Computed values

r2SCAN+rVV10 with HSE06 band edges predicts that a HoRh(110) contact to orthorhombic barium titanate (010) (remark: this method failed a lab check: a barrier's change between two metals on one substrate; 4f levels left out) has a Schottky barrier height for electrons of 0.09 eV and a Schottky barrier height for holes of 3.42 eV. r2SCAN+rVV10 with HSE06 band edges predicts that P63/mmc Pm(0001) on Fm-3m MgS(100) (remark: this method failed a lab check: a barrier's change between two metals on one substrate; 4f levels left out) has a Schottky barrier height for electrons of 0.33 eV and a Schottky barrier height for holes of 3.50 eV. r2SCAN+rVV10 with HSE06 band edges gives a VNi3(001) contact to hafnium oxide (001) [Pbca] (remark: this method failed a lab check: a barrier's change between two metals on one substrate) a Schottky barrier height for electrons of 1.77 eV and a Schottky barrier height for holes of 4.24 eV. r2SCAN+rVV10 with HSE06 band edges gives a ruthenium dioxide (100) contact to iron diphosphide (010) (remark: this method failed a lab check: a barrier's change between two metals on one substrate) a Schottky barrier height for electrons of 0.31 eV and a Schottky barrier height for holes of 1.30 eV. r2SCAN with HSE06 band edges gives bismuth in contact with SiGe(110) a Schottky barrier height for electrons of 0.74 eV and a Schottky barrier height for holes of 0.30 eV. r2SCAN with HSE06 band edges gives Hf3Si2 in contact with O-terminated diamond(001) (remark: this method failed its lab check) a Schottky barrier height for electrons of 2.80 eV and a Schottky barrier height for holes of 2.50 eV. r2SCAN with HSE06 band edges gives rhenium trioxide in contact with gallium phosphide (001) (remark: this method failed its lab check) a Schottky barrier height for electrons of 1.30 eV and a Schottky barrier height for holes of 0.94 eV. r2SCAN+rVV10 with HSE06 band edges gives a BaAg5(11-21) contact to beryllium sulfide (110) (remark: this method failed a lab check: a barrier's change between two metals on one substrate) a Schottky barrier height for electrons of 1.50 eV and a Schottky barrier height for holes of 2.58 eV. r2SCAN with HSE06 band edges gives ScRh in contact with 6H-SiC(000-1) (remark: this method failed its lab check) a Schottky barrier height for electrons of 1.47 eV and a Schottky barrier height for holes of 1.43 eV. r2SCAN+rVV10 with HSE06 band edges gives a platinum(110) contact to zirconium molybdate (001) (remark: this method failed a lab check: a barrier's change between two metals on one substrate) a Schottky barrier height for electrons of 0.67 eV and a Schottky barrier height for holes of 3.66 eV. r2SCAN with HSE06 band edges gives Hf5Si3 on Si(110), with segregated Sr (remark: this method failed its lab check) a Schottky barrier height for electrons of 0.68 eV and a Schottky barrier height for holes of 0.44 eV. r2SCAN+rVV10 with HSE06 band edges predicts that a praseodymium dihydride (110) contact to strontium pyrotantalate (010) (remark: this method failed a lab check: a barrier's change between two metals on one substrate; 4f levels left out) has a Schottky barrier height for electrons of 0.11 eV and a Schottky barrier height for holes of 4.25 eV. r2SCAN+rVV10 with HSE06 band edges predicts that monolayer hafnium disulfide contacted by hafnium ditelluride (remark: this method failed a lab check: a barrier's change between two contacts, against spectra) has a Schottky barrier height for electrons of 0.269 eV and a Schottky barrier height for holes of 1.784 eV. r2SCAN with HSE06 band edges gives cobalt in contact with CdZnTe2(110) (remark: this method failed a lab check: a barrier's change between two contacts on one III–V crystal; this method failed a lab check: a barrier's change between two nitrides or other such compounds on Si or Ge) a Schottky barrier height for electrons of 0.53 eV and a Schottky barrier height for holes of 0.95 eV. r2SCAN+rVV10 with HSE06 band edges gives a LaPt2(111) contact to InGaN2(010) [wurtzite (10-10)] (remark: this method failed a lab check: a barrier's change between two metals on one substrate) a Schottky barrier height for electrons of 0.34 eV and a Schottky barrier height for holes of 1.25 eV. r2SCAN with HSE06 band edges gives lanthanum in contact with 3C-SiC(001) (remark: this method failed its lab check) a Schottky barrier height for electrons of 0.56 eV and a Schottky barrier height for holes of 1.67 eV.